Calculated properties

Crystal	System	Method	Remark	Reaction energy relative to the bare film per O replaced by 2 Cl, consuming HCl and releasing H$_{2}$O (negative if favorable) [eV]
unsupported 8-cation-layer ZrO$_{2}$ (100) slab cleaved from the tetragonal P42/nmc phase	1 O removed from each face of the 37 Å² slab cell with 2 Cl added for each one, indexed using cell edges of 3.6, 3.6 and 5.2 Å	one-shot HSE06 on r2SCAN+rVV10 orbitals and geometries	not checked against measurements; rough, as the bare film leaves this phase	-1.708